Calculated properties

## NbSi2 (No. 180), free-standing (0001) slab, 1.76 nm thick,, 8 atomic layers, 300 K, current along [10-10]
PBEsol on rescaled r2SCAN geometries results
remark: not checked against measurements
G_ball/W: 9.23 G₀/nm
area-specific ballistic conductance G_bal/A: 0.409 ×10¹⁵ S/m²
area-normalized ballistic conductance relative to bulk: 1.17
electrical conductivity normalized to the bulk value for the same constant relaxation time: 0.836

## the reaction Al(N(CH3)3)* → Al* + N(CH3)3* on Al/Cu-terminated θ-CuAl2(101)
RPBE//rev-vdW-DF2 results
remark: this method puts whole depositions too far uphill
reaction energy with each species adsorbed separately: 0.30 eV

## CTa2 (No. 164), V_Ta–B complex, B next to 1 C and 4 Ta, including the vacancy's formation, B taken from B2H6 with release of H2, removed Ta referred to the pure element
RPBE on rescaled r2SCAN geometries results
remark: not checked against measurements
dissolution energy neglecting zero-point vibrations: 4.23 eV
ΔE_sol (with r2SCAN ZPE correction): 3.89 eV

## amorphous SiBCN with 8% H (modelled as Si28B24N54C8H10), reaction Si-N + CH3OH → Si-OCH3 + H-N of one molecule with one Si-N bond, at one 1.75 Å bond picked as typical, with the attacked Si bonded to 4 N, and the leaving N to 3 Si at angles of 99° and 125° to the bond, with the molecule beside it, before it reacts
r2SCAN+rVV10 results
remark: the glass is a bond-switching model
interatomic distance from the attacked Si center to the leaving-group N: 1.75 Å
d(Si–O) between the attacked atom and the O from the molecule: 3.98 Å
O(molecule)–H(transferred) distance: 0.98 Å
interatomic distance between the departing N and the migrating H: 4.06 Å

## SiH2CH3* on Si-terminated tetragonal MoSi2(112) with I* preadsorbed at 5.6 nm⁻², 1.24 nm² cell
r2SCAN+rVV10//rev-vdW-DF2 results
remark: the same calculation in rev-vdW-DF2 missed its lab check on clean surfaces; the layer rearranges into a higher form than its reference, and a lower one may exist; the search may have missed a lower arrangement of the layer
reaction energy to form it from the gases CH4, SiH4 and H2: 0.20 eV
adsorption energy relative to that on the clean surface (positive = destabilized): 0.87 eV

## a-Zn2SiO4, reaction Si-O + NH3 → Si-NH2 + H-O of one molecule with one Si-O bond, at one 1.61 Å bond picked as typical, with the attacked Si bonded to 4 O, and the leaving O to 1 Si and 2 Zn at angles of 108° and 143° to the bond
PBE0-D3(BJ) on r2SCAN+rVV10 geometries results
remark: a learned potential made the glass
computed Γ-point band gap of the cell before the molecule is introduced: 4.85 eV
computed Γ-point band gap of the supercell in the pre-reaction complex: 4.79 eV

## CoSi (No. 198), B20 structure, in tension along [111], other stresses relaxed
DFT (r2SCAN) results
d(Co–Si) of the most stretched bond at tensile strain ε = 27.5%: 2.955 Å
d(Co–Si) of the most stretched bond at tensile strain ε = 30%: 3.097 Å

## phosphosilicate glass with one P to eight Si (modelled as Si32P4O74), reaction P=O + HCl → P(Cl)-OH of one molecule with one P=O bond, at one 1.45 Å bond picked as typical, with the attacked P bonded to O at 1.45, O at 1.57, O at 1.57 and O at 1.58 Å, and the double bond's O to 1 P, with the molecule beside it, before it reacts
r2SCAN+rVV10 results
remark: the glass is a bond-switching model
distance between the attacked P and the O of the double bond: 1.47 Å
d(P–Cl) between the attacked atom and the Cl from the molecule: 3.32 Å
Cl(molecule)–H(transferred) distance: 1.35 Å
O–H distance for the double-bonded O and the transferred H: 1.52 Å

## wurtzite GaN (P63mc), Li on Ga's site next to Mn on Ga's site, charge -2, spin 2, about Cs symmetry, nucleus: Ga with 4 N at 1.92 to 1.96 Å, 3.2 Å from the atom with the most spin, mean of 2 alike
PBEsol on HSE06 geometries results
remark: the isotropic part lacks core polarization
A_iso(⁶⁹Ga): 14.9 MHz
axial hyperfine coupling constant b of ⁶⁹Ga (with A∥ = a + 2b): 0.84 MHz

## [TiO(C2H4O2)2(H2O)3]2+ in water, distorted octahedral, singlet, ligand bound by 2 carboxyl O, protonated at carboxyl O ×2; ligand, in any protonation state: acetate
ωB97M-V/SMD//B3LYP-D4 with no outer waters results
lowest Ti–O(carboxyl) Wiberg bond index: 0.41
maximum Ti–O(carboxyl) Wiberg bond index (WBI): 0.43
Wiberg bond index for Ti–O(oxido): 2.10
lowest Ti–O(H2O) WBI: 0.11
max. WBI(Ti–OH2): 0.40

## gas-phase dissociative electron attachment e⁻ + GaMe2(iPr-amd) → GaMe2 + iPr-amd⁻, iPr-amd: N,N'-diisopropylacetamidinato
B2GP-PLYP-D3(BJ)//ωB97X-D3(BJ) results
remark: not checked against measurements
Eth (thermochemical, 0 K): 2.51 eV

## InSb (F-43m) with Al on 3.12% of the In sites (4.5×10²⁰ cm⁻³), periodic array of neutral dopants, at the undoped r2SCAN+rVV10 lattice, no spin-orbit coupling
LAK on r2SCAN geometries results
remark: not checked against measurements
computed intrinsic band gap of the host material: 0.346 eV
computed energy gap between the highest occupied and lowest unoccupied bands of the doped cell on the k-point mesh: 0.365 eV

## amorphous In-Ga-Zn oxide (In:Ga:Zn = 5:1:6), O atom (bonded to 4 In; 3.52 Å from the defect) at interstitial H (charge -1; as H on metal; nearest metals Zn at 1.6 Å, In at 2.6 Å, Zn at 2.7 Å, Ga at 3.1 Å and Zn at 3.1 Å)
HSE06 on r2SCAN geometries results
remark: such values missed their lab check; a learned potential made the glass; usually not the lowest form at this charge; includes a lasting rearrangement of the glass
¹⁷O quadrupole coupling C_Q (eQV_zz/h): -3.27 MHz

## the aqueous oxidation of the Si-Si bond of Si(OH)3-SiH2BH3⁻ (a cluster model of boron-doped silicon) by peracetic acid, 3 further explicit waters, etchant at 1 mol/L, multistep oxidation
ωB97M-V/C-PCM//B3LYP-D4 results
remark: this method missed its lab check
ΔG(separated reactants → reactant complex) at 25 °C: 13.3 kJ mol⁻¹
G(TS1) − G(separated reactants) for Si–O formation at 25 °C: 101.5 kJ mol⁻¹
free energy of intermediate 1 (adduct) at 25 °C with respect to the separated reactants: 93.9 kJ mol⁻¹
free energy of intermediate 2 (an adduct) with respect to the isolated reactants at 25 °C: 55.9 kJ mol⁻¹
Gibbs energy of the third transition state relative to the separated reactants (Si-O forms, Si-Si breaks, O-O breaks and 2 H transfers, 25 °C): 80.8 kJ/mol
relative free energy of the product complex (PC) at 25 °C, with the sum of the isolated reactants set to zero: -541.4 kJ mol⁻¹

## reaction IrF* → Ir* + F* on Al/Ir-terminated IrAl(110) precovered with 15.6 Al per nm², 1.02 nm² cell
r2SCAN+rVV10//rev-vdW-DF2 results
remark: the same calculation in rev-vdW-DF2 missed its lab check on clean surfaces' barriers; no saddle, as the path falls straight to the products
barrier along the proposed path, relative to the adsorbed reactant: 0.24 eV

## substitutional Mg on the site of a threefold Al with three N neighbours, near an interface of Si3N4 on polar Al0.25Ga0.75N, 0.7 Å into the Al0.25Ga0.75N from interface 1, the metal face, (0001), of Al0.25Ga0.75N against Si3N4
hybrid DFT (HSE06) results
remark: one site in one model; shallow levels aren't counted
stable charge state q for EF anywhere in the Al0.25Ga0.75N band gap: 0.00 e

## Y,H-codoped t-ZrO2 (P42/nmc) with 3.12% Y on the cation sublattice and 1.56% H on the anion sublattice, stress-free, one quasi-random Zr31YO63H cell
DFT (r2SCAN) results
remark: the same calculation in r2SCAN+rVV10 missed its lab check
energy difference from the polar Pca2_1 phase, E − E(Pca2_1): 28.5 meV per formula unit

## reaction Sc(acac)3* → Sc(acac)2* + acac* on Al/Sc-terminated Al3Sc(111) precovered with 15.3 Al per nm², 2.03 nm² cell, acac: acetylacetonate
RPBE//rev-vdW-DF2 results
remark: the barrier may be far too high, as the path may not begin at the reactant's lowest pose; the surface itself rearranges; DFT didn't follow the whole path; it binds differently on the clean surface
difference in gas-referenced transition-state energy between the covered and clean surfaces (covered − clean): 0.40 eV

## baddeleyite (O2Zr), Si_{Zr}-Ti_{Zr}, charge -1, spin 1/2, about C1 symmetry, nucleus: Si with 4 O at 1.64 to 1.71 Å and 1 Ti at 2.84 Å, part of the defect, 2.84 Å from the atom with the most spin
hybrid DFT (HSE06) results
remark: the isotropic part lacks core polarization
²⁹Si HFC Axx (principal value of smallest magnitude): -4.36 MHz
²⁹Si A-tensor principal component of second-largest magnitude: -4.67 MHz
²⁹Si A-tensor eigenvalue of greatest magnitude: -6.37 MHz

## CdSe (P63mc), Br on Se's site at the I2 stacking fault on (0001), charge +1, relative to its site in the bulk on the polar fault's lower-energy side
PBEsol on rescaled r2SCAN geometries (VASP) results
remark: not checked against measurements; uncertain by about 0.01 eV from the potential step across the fault
relative defect energy ΔE at a cubic (k) site 0.4 Å from the fault mid-plane towards the anion-polar face: 0.025 eV
segregation energy in a cubic-stacked layer 3.1 Å from the fault centre towards the cation face: 0.049 eV
relative energy of the site in a hexagonally stacked layer 4.0 Å from the fault centre towards the anion-terminated face: 0.003 eV

## adsorbate-free Pt(111), C atom (bonded to H, N and C, and to Pt of the surface; one of 2 alike) of intact adsorbed pyridine, coverage 0.94 per nm²
r2SCAN ΔSCF on r2SCAN+rVV10 geometries results
remark: not checked against measurements
core-level C 1s binding-energy shift (relative to C bonded to H, N and C in gaseous pyridine, after adding the adsorbate-free surface's work function): -0.62 eV
initial-state part of the C 1s shift (relative to C bonded to H, N and C in gaseous pyridine, after adding the adsorbate-free surface's work function): 2.36 eV
final-state (screening) part of the C 1s shift (relative to C bonded to H, N and C in gaseous pyridine, after adding the adsorbate-free surface's work function): -2.98 eV

## reaction IrCl(CO)3* → IrCl(CO)2* + CO* on Si-terminated IrSi(011) (axes b < a < c) precovered with 10.2 H per nm², 1.57 nm² cell
harmonic transition-state theory on RPBE//rev-vdW-DF2 results
remark: the layer rearranges into a higher form than its reference, and a lower one may exist; may be too fast, as any rise to the separated fragments isn't counted
200 °C forward rate constant, log10(k/s⁻¹): 12.6
300 °C forward rate constant, log10(k/s⁻¹): 12.6
400 °C forward rate constant, log10(k/s⁻¹): 12.6
log10 of the reactive sticking coefficient at 300 °C, neglecting site blocking by the layer: -1.8

## thermal ALD of CuAl on Al/Cu-terminated η2-CuAl(001) (axes b < c < a) from Cu(hfac)(cod), then Al(C2H5)3, doses: 10 Pa for 2 s then 100 Pa for 10 s, with 5 s purges, cod: 1,5-cyclooctadiene, hfac: hexafluoroacetylacetonate
a mean-field microkinetic model on optB88-vdW//rev-vdW-DF2 (worse than guessing on published processes) results
remark: this model missed its lab check; the precursor already loosens a ligand as it lands; the model has no sink for the precursor's carbon, so any that stays limits growth; saturation is unsure, as dense layers rebuild the surface; no growth of CuAl, with solid Al2O3 favoured; that may be false, as this functional puts deposition too far uphill
net Al growth per cycle at 100 °C: 0.00 atoms/nm²
net Cu growth per cycle at 100 °C: 0.00 atoms/nm²

## the reaction RuCp2* → Ru(cyclo[CCHCHCHCH])(Cp)* + H* on Al-terminated RuAl(100) precovered with 16.1 H per nm², 1.61 nm² cell
harmonic transition-state theory on RPBE//rev-vdW-DF2 results
remark: the barrier may be too high, as the path starts above the reactants' lowest state; the barrier may be too low, as DFT didn't follow the whole path; may be too fast, as any rise to the separated fragments isn't counted
200 °C forward rate constant, log10(k/s⁻¹): 2.6
300 °C forward rate constant, log10(k/s⁻¹): 4.4
400 °C forward rate constant, log10(k/s⁻¹): 5.6